Simulation summary

According to DFT (LDA), a rocksalt MgO/ZnO (110) superlattice (2 and 1 cation planes in turn, stress-free, space group Immm, pseudocubic axes a ≤ b) (remark: not checked against measurements) has a lattice constant a of 4.182 Å, a lattice parameter b of 4.182 Å, a unit-cell edge length c of 4.178 Å, a V per formula unit of 18.26 Å3 and a max(abs(α − 90°), abs(β − 90°), abs(γ − 90°)) of 0.2 degrees. According to HISS, interstitial C near the interface of Al2O3 on 4H-SiC(0001) (4.4 Å into the amorphous Al2O3 from interface 2, the C face, (000-1), of 4H-SiC against Al2O3, bonded to 1 Al + 2 O at charge +2, bonded to 3 Al + 1 O at charge -2) (remark: one site in one model; shallow levels aren't counted; includes a wider rearrangement of the stack; the defect moves or rebonds away from this site) has a lowest-formation-energy charge state with the Fermi level at the valence band edge of 4H-SiC of 2 e and a defect charge state with the Fermi level at the conduction band edge of 4H-SiC of -2 e. According to DFT-r2SCAN, the (110) surface plane of titanium dioxide (TiO2) in I41/amd (anatase structure, 16.0 Å slab, relaxed in the 1×1 cell, cut between atomic planes 1.34 Å apart, with Ti and O outermost on both sides, for the outermost O atom) (remark: may depend on the slab's thickness; the clean faces are a reconstruction, which may need heat to form) has an atomic displacement along the outward surface normal from the bulk-truncated position of -0.12 Å, an in-plane displacement from the bulk position of 1.38 Å, a partial charge from Bader analysis of -1.03 e and a shortest O-Ti interatomic distance of 1.807 Å. At the DFT-r2SCAN level, an O atom (bonded to 2 In and 2 Zn; 3.92 Å from the defect) at an O vacancy holding one H (charge +1; as H on metal; the missing O was bonded to 2 In and 2 Zn; nearest metals Zn at 1.9 Å, In at 2.0 Å, Zn at 2.3 Å, In at 2.4 Å and Zn at 3.3 Å) in a-In-Zn-O (cation ratio In:Zn = 1:2) (remark: not checked against measurements; a learned potential made the glass; without the cell's charged background, about 0.2 eV higher per unit of positive charge; with the core hole its sign may differ) shows an initial-state O 1s core-level binding energy shift relative to the O average in the defect-free film of -0.26 eV and an initial-state chemical shift of the O 1s XPS binding energy from the same atom's defect-free value of -0.11 eV.